Computed values

We ran DFT (r2SCAN) on vacancy-mediated sodium diffusion in orthorhombic RhSi (rhodium silicide) (Pnma, no. 62) (Si-substitutional, in a pair with V_Si, axes chosen so that c > a > b) and found that its Bader charge of Na (in the lowest state) is 0.79 e, its magnetic moment of Na (in the lowest state) is 0 μB, its relaxation volume (in the lowest state) is 1.2 Å³, its shortest Na-Rh distance (in the lowest state) is 2.60 Å and its shortest Na-Si distance (in the lowest state) is 3.05 Å.

When vacancy-mediated sodium diffusion in hexagonal Ti$_{2}$AlC (P6$_{3}$/mmc, no. 194) (substitutional on the Al site, paired with V_Al) is calculated with DFT (r2SCAN) (remark: a structure wasn't relaxed in its final electronic state), the Bader charge of Na (in the lowest state) is 0.68 e, the magnetic moment of Na (in the lowest state) is 0.12 μB, the relaxation volume (in the lowest state) is 7.6 Å³, the shortest Na-Ti distance (in the lowest state) is 2.91 Å and the shortest Na-Al distance (in the lowest state) is 3.12 Å.